DFT results

We ran r²SCAN+rVV10 on Pd8HfO(Se2O5)6(Se2O6)(SeO3) in No. 1 and found that its shear modulus is 21 GPa and its Young's modulus is 53 GPa. We ran HSE06+D3 on BiAu3(NO2)4(NO3)16 in No. 2 and found that its magnetic moment is 0.00 μB/atom. We ran r2SCAN meta-GGA on the (10-10) surface of ErIrSn in P-62m and found that its work function is 3.67 eV. We ran band alignment in G0W0 (on r²SCAN's bands) on K2Ga4O7(10-2) in No. 14 and found that its ionisation energy by G0W0 is 8.41 eV and its electron affinity by G0W0 at the most stable face is 3.03 eV. When W3Ru5B2 in No. 127 is calculated with r2SCAN meta-GGA, the formation energy is -0.10 eV/atom. When La3Mg7Ir4 in No. 12 is calculated with DFT (PBEsol), the magnetic moment is 0.00 μB/atom. When ZnIn2GeN4 in No. 121 is calculated with r²SCAN+rVV10, the bulk modulus is 162 GPa. We ran r2SCAN meta-GGA on Fe9Ir3B4 in No. 6 and found that its density is 11.00 g/cm³, its energy above competing phases is 42 meV/atom, its cohesive energy is 5.70 eV/atom and its states at Fermi level is 0.50 per eV per atom. When ZnGa2GeN4(110) in No. 121 (against: GaN) is calculated with r²SCAN+rVV10, the semilocal ionisation energy is 6.18 eV and the semilocal electron affinity is 4.09 eV. When La2Ni3 in No. 64 is calculated with r2SCAN meta-GGA, the density is 7.95 g/cm³, the energy above competing phases is 3 meV/atom, the cohesive energy is 4.63 eV/atom and the states at Fermi level is 0.84 per eV per atom. When V6NiGa in Pm-3 is calculated with r2SCAN meta-GGA, the magnetic moment is 0.35 μB/atom. When Y5BiTe5 in No. 12 is calculated with r²SCAN+rVV10, the formation energy is -1.57 eV/atom. We ran r²SCAN+rVV10 on Y2Ni2Sn in No. 71 and found that its formation energy is -0.60 eV/atom. When ScPd6Si4 in No. 187 is calculated with r2SCAN meta-GGA, the bulk modulus is 176 GPa. We ran r2SCAN meta-GGA on Y3MnNi8 in R3m and found that its bulk modulus is 136 GPa. When a neutral S vacancy defect in Sr2Bi2S5 in No. 164 (S-rich chemical potentials) is calculated with r²SCAN+rVV10, the formation energy is 2.06 eV. We ran r2SCAN meta-GGA on Ti3O5(101) in No. 12 and found that its surface energy is 1.04 J/m2. When TlFeO3 in No. 62 is calculated with HSE06 hybrid DFT, the largest atomic moment is 4.01 μB, the magnetisation is 0.00 T and the lead of parallel spins over the best other order is -166 meV per magnetic atom. When HfTi5C3(010) in No. 12 is calculated with r2SCAN meta-GGA, the work function is 3.48 eV. When In4SbTe3 in No. 139 is calculated with r²SCAN+rVV10, with faces that a learned potential relaxed and DFT didn't, the formation energy of a 5 nm particle, from slabs that a learned potential relaxed and DFT didn't is -0.232 eV per atom. When Zr5TiN6 in No. 63 is calculated with r2SCAN meta-GGA, the shear modulus is 170 GPa and the Young's modulus is 418 GPa. We ran r2SCAN meta-GGA on hexagonal InGaO3 in No. 194 and found that its electronic permittivity by r2SCAN is 4.07. When tetragonal Ni3P is calculated with r2SCAN meta-GGA, the shear modulus is 63 GPa and the Young's modulus is 173 GPa. When PbSnTeSe(10-17) in No. 160 is calculated with r²SCAN+rVV10, the surface energy is 0.40 J/m2.